At the HSE06+D3(BJ) level, a Se vacancy with added NH near the interface of amorphous HfO2 on monolayer WSe2 (defect depth 1.6 Å from interface 1, host monolayer WSe2) (remark: one site in one model; this method missed its lab check) shows an isotropic 177Hf hyperfine splitting constant of the atom bearing the most spin density, in the -1 charge state of 184.5 MHz.
According to HSE06+D3(BJ), an O vacancy near the interface of amorphous HfO2 on monolayer WS2 (d = 6.1 Å from interface 2 into a-HfO2, local coordination 3 × Hf) (remark: one site in one model; this method missed its lab check) has an isotropic 177Hf hyperfine splitting constant of the atom bearing the most spin density, in the +1 charge state of 658.1 MHz.
At the HSE06 level, a regular Hf atom (as a self-trapping site) near the interface of HfO2/SiO2 on Si0.75Ge0.25(001) strained to Si (0.7 Å into the amorphous SiO2 from interface 2, the first interface of SiO2 with HfO2, at a site bonded to 5 O) (remark: one site in one model; this method missed its lab check) shows an isotropic 177Hf hyperfine splitting constant of the atom bearing the most spin density, in the -1 charge state of 905.0 MHz.
According to HSE06, hydrogen interstitial near the heterointerface of an amorphous HfO2 film on amorphous SiO2 (z = 1.8 Å into a-HfO2 (z = 0 at interface 1), nearest bonded atoms 1 O at q = +1 and 2 Hf at q = -1) (remark: one site in one model; the H stays a proton, with its electrons on the stack's own atoms; this method missed its lab check) has an isotropic 177Hf hyperfine splitting constant of the atom bearing the most spin density, in the 0 charge state of 156.8 MHz.